barium strontium indium oxide BaSrIn4O8 (Pm), under an applied pressure of 4 GPa | GGA-PBEsol | calculated band gap: 2.15 eV
Cu-In-Ag compound Cu3In2Ag (Amm2) | vdW-DF-C09 | ΔEf: 0.09 eV atom⁻¹